Computed values

compound & space group & case & functional & remark & result & expt. \\
\hline
ordered Sc₀.₅Al₀.₅N & P3m1 & (112̄0) surface, 8.3 Å film & HSE06 & - & electron affinity 1.8 eV & - \\
monoclinic AlNbO4 & C2/m & N substituting for O (site 2 of 4), 1 in 32 & HSE06@PBE & doubtful & theoretical widest gap near the Fermi level 2.354 eV & - \\
MnZnCl₄ & C2/m & 2D sheet, 1 layer & r²SCAN+rVV10 & - & theoretical band gap 3.0 eV & - \\
NaMo₃Se₃ & P6₃/m & (0001) surface, 8.9 Å film & MACE-MPA-0+D3(BJ) (machine-learned potential) & doubtful & surface energy 1.2 J/m² & - \\
TaVW₂O₁₁ & R3m & - & LDA & - & mean electron mass 0.72 electron masses & - \\
Cr & Im3̄m & (001) surface, 7.0 Å film & PBEsol & doubtful & density of states within about 0.2 eV of the Fermi level 1.710 states/eV per atom & - \\
B1 MgO & - & (110) surface, 9.0 Å film & LDA & - & electron affinity 2.5 eV & MgO (Fm-3m): electron affinity = 1.2 eV \\
RuPd₂NiGe₂ & P4̄m2 & Ru_{Ni}[0], 24-atom cell & PBEsol & - & density of states within about 0.4 eV of the Fermi level 0.773 states/eV per atom & - \\
TaFeP & Pnma & - & PBEsol & - & lattice constant a 6.072 Å; lattice constant b 3.567 Å; lattice constant c 6.887 Å; density 11.92 g/cm³; mean distance to the nearest neighbour 2.345 Å; shortest distance between two atoms 2.239 Å & - \\
TaMo₂ & Cmcm & (001) surface, 11.2 Å film & PBEsol & - & surface energy 3.1 J/m² & - \\
AuIn₂ & - & slab cut parallel to the (111) plane, about 11 Å thick, with Si for the outermost In & LDA & - & work function 4.9 eV & - \\
fcc Al & - & (110) surface, 4.3 Å film & PBE & doubtful & density of states within about 0.2 eV of the Fermi level 0.468 states/eV per atom & - \\
TiSi₃C₄ & P3m1 & (112̄0) surface, 4.7 Å film & PET-OMAD-S+D3(BJ) (machine-learned potential) & - & surface energy 2.9 J/m² & - \\
ordered Sr₀.₅Ca₀.₅F₂ & P4/mmm & V_{Sr}[0], 48-atom cell & PBEsol & - & net spin moment of the cell 2 μB; largest spin moment on one atom 0.172 μB & - \\
Ti₂WMoSi₄ & Pmm2 & - & r2SCAN & - & density of states within about 0.4 eV of the Fermi level 0.400 states/eV per atom & - \\
ScNbCo₂Sb₂ & R3m & (112̄0) surface, 8.3 Å film & LDA & - & electron affinity 4.3 eV & - \\
Hg & P6/mmm & - & PBEsol & doubtful & density of states within about 0.4 eV of the Fermi level 0.266 states/eV per atom & - \\
ZrSnSe₄ & C2/m & 2D sheet, 1 layer & PBE+D3(BJ) & - & mean distance to the nearest neighbour 2.703 Å; height between the outermost atoms 3.230 Å; lattice constant a 3.728 Å; lattice constant b 6.716 Å & - \\
Nb₂CN & P3m1 & (112̄0) surface, 8.1 Å film & PET-OMat-S (machine-learned potential) & - & surface energy 1.4 J/m² & - \\
Co₃Ag₃Sn₂ & Pmm2 & - & PBEsol & - & density 9.965 g/cm³; mean distance to the nearest neighbour 2.635 Å; lattice constant a 4.515 Å; lattice constant b 5.670 Å; lattice constant c 4.803 Å; mean distance from Ag to its 12 nearest neighbours 2.806 Å & - \\
TaVO₄ & Cmmm & - & PBEsol & - & lattice constant a 6.549 Å; lattice constant b 6.653 Å; lattice constant c 2.993 Å & - \\
ordered In₀.₈Al₀.₂As & Cm & - & PET-OMat-S (machine-learned potential) & - & volume 28 Å³ per atom & - \\
Fe2Ni3 & - & (100) film, about 7 Å thick ({211} on the underlying cubic axes), with Pt for the outermost Ni & r2SCAN & - & work function 4.8 eV & - \\
InGaAlAs3 & Imm2 & - & r2SCAN & - & mean electron mass 0.07 electron masses & - \\